{"formula": "SrZn₂As₂ (strontium zinc arsenide)", "case": "(100)-oriented film, ~8 Å thick, indexed on the ordered crystal's axes, outermost As replaced by P", "xc": "HSE06 hybrid DFT", "ionization potential [eV]": 3.8}
{"formula": "zinc-blende BAs", "case": "Pd_B, 1 of 27 replaced", "xc": "DFT (PBEsol)", "remark": "doubtful", "substitution energy [eV]": 2.2}
{"formula": "Ru4Al5Ge", "sg": "Cmmm", "xc": "DFT-LDA", "density of states within about 0.4 eV of the Fermi level [states/eV per atom]": 0.227}
{"formula": "AgAu3In", "sg": "C2/c", "xc": "HSE06 hybrid DFT", "energy of formation [eV per atom]": -0.1}
{"formula": "monoclinic Mn-Fe-Ni compound MnFe₂Ni₃(100)", "sg": "No. 12", "case": "11.1 Å thick layer", "xc": "r2SCAN meta-GGA", "calculated band gap [eV]": 0.0}
{"formula": "mullite-type Bi₂Fe₄O₉", "case": "Zn_Bi, 1 of 4 replaced", "xc": "r2SCAN+rVV10", "remark": "not the ground state", "net spin moment of the cell [μB]": 39, "largest spin moment on one atom [μB]": 4.025}
{"formula": "trigonal Co₂AlSi₂ (cobalt aluminum silicide)", "sg": "No. 164", "case": "Zn_Co, 1 of 12 replaced", "xc": "HSE06 hybrid DFT", "substitution energy [eV]": 1.4}
{"formula": "rhombohedral beta-CuCNS", "case": "Sb_S, 1 of 8 replaced", "xc": "mBEEF", "calculated widest gap near the Fermi level [eV]": 1.867, "calculated gap between filled and empty levels [eV]": 0.000, "observed": "CuCNS (β, R3m): optical gap = 3.6 eV (p-type, absorption edge at 345 nm, diffuse reflectance)"}
{"formula": "hexagonal NaLiO₂ (sodium lithium oxide)", "sg": "No. 194", "case": "(112̄0) surface plane, 8.2 Å thick layer", "xc": "HSE06 hybrid DFT", "mean distance to the nearest neighbour [Å]": 1.796, "distance between the film's outermost nuclei [Å]": 6.695, "shortest distance between two atoms [Å]": 1.487}
{"formula": "monoclinic Ba₃MoO₆ (barium molybdenum oxide)", "sg": "No. 12", "case": "(010) surface plane, 9.1 Å thick layer", "xc": "DFT (PBEsol)", "remark": "doubtful: the cells may differ in a second way, such as a distortion that only some of them made, so their differences needn't come from the stated change", "calculated band gap [eV]": 1.7}
{"formula": "Hf2V3Rh", "sg": "R-3m", "case": "neutral Rh-on-V antisite, 24-atom cell, from the pure elements", "xc": "r2SCAN+SOC", "remark": "doubtful: it includes the strain energy of another functional's geometry", "defect formation energy [eV]": -1.1}
{"formula": "wurtzite-stannite Cu2HgGeS4", "sg": "Pmn21", "case": "Bi substituting for Ge, 1 in 4", "xc": "EV93", "calculated widest gap near the Fermi level [eV]": 0.631, "calculated gap between filled and empty levels [eV]": 0.000, "observed": "undoped Cu2HgGeS4 (high-temperature orthorhombic, Pmn21): band gap = 1.6 eV"}